Computed values

| Crystal | Space group | System | Theory | Result |
|---|---|---|---|---|
| Au₃AsS₃ | R3c, rhombohedral | - | PET-MAD-S 1.6 (machine-learned potential) | lowest optical phonon at the zone centre (negative if imaginary) 29.28 cm⁻¹ |
| hexagonal LiO | P6₃/mmc, hexagonal | (0001) biaxial strain, ε = +0.75% | DFT-PBEsol | lowest optical phonon at the zone centre (negative if imaginary) 133.6 cm⁻¹; mean electronic relative permittivity 3.201; long-wavelength refractive index (mean over directions) 1.789; birefringence (extraordinary less ordinary index) 0.328 |